First-principles data

Task: estimate the PBEsol+DMFT result for Mg3TiRh4 (P4/mmm).
Answer: largest lasting moment of a d shell in the paramagnet 0.057 μB, largest instantaneous moment of a d shell 1.543 μB and mass enhancement of the quasiparticles 1.111

Q: What does DFT-PBEsol give for the (11-20) surface of Mg2Pb3S3Se2 (R-3m) (8.0 Å film)?
A: The ionization energy is 5.06 eV.

Q: What does DFT-PBEsol give for the (11-20) surface of HfPo (P63/mmc) (7.4 Å film)?
A: The work function is 3.68 eV.

Q: What does DD-r2SCANH give for Se substituting for Br in Fr4ClBr3 (Pm-3m) (1 in 12) (remark: doubtful)?
A: The calculated widest gap near the Fermi level is 3.829 eV.

Task: estimate the DFT (LDA) result for the (100) surface of Cd5S3Te2 (Imm2) (8.6 Å film) (remark: doubtful: it includes the strain energy of another functional's geometry).
Answer: surface energy 0.39 J/m2

Q: What does DFT-r2SCAN give for the (100) surface of CoPtCu2 (I4/mmm) (5.5 Å film)?
A: The surface energy is 1.83 J/m2.

Q: What does MS-B86bl give for the (100) surface of Ca4FeO5 (I4/m) (14.7 Å film)?
A: The electron affinity is 1.30 eV.

Q: What does DFT-HSE06 give for the (110) surface of Sc3PdO (Cmcm) (9.5 Å film)?
A: The calculated band gap is 0.00 eV.

Task: estimate the SevenNet-0 (machine-learned potential) result for Pr-site La in praseodymium(II) oxide (Fm-3m) (1 in 16).
Answer: substitution energy -0.24 eV

Task: estimate the GW (G0W0 from PBEsol) result for a neutral vacancy on the O sublattice (3-fold site) in Zr3TiO8 (I-42m) (24-atom cell).
Answer: calculated widest gap near the Fermi level 2.584 eV and calculated gap between filled and empty levels 1.796 eV

Task: estimate the PET-OMat-S (machine-learned potential) result for FeCuAl (P4/nmm).
Answer: energy of formation -0.23 eV/atom

Q: What does DFT-HSE06 give for the (10-10) surface of Ba2TiMnSe6 (P-3m1) (6.0 Å film) (remark: not the ground state; doubtful: it includes the strain energy of another functional's geometry)?
A: The surface energy is 0.20 J/m2.

Q: What does DFT-PBEsol give for V12MoW (P-1)?
A: The density of states within about 0.4 eV of the Fermi level is 1.415 states/eV per atom and the energy of mixing from V6Mo and V6W in the C2/m structure is 0.158 meV/atom.

Task: estimate the DFT-PBEsol result for Mg-site Cd in Mg3Ir2CuIn3 (P-62m) (1 in 9).
Answer: substitution energy 0.68 eV

Task: estimate the DFT-HSE06 result for the (100) surface of RbAuSe (Cmcm) (13.5 Å film).
Answer: ionization energy 4.85 eV

Q: What does rVV10 give for a two-dimensional crystal of CoSeBr (Pmmn) (1 layer)?
A: The work function is 5.85 eV.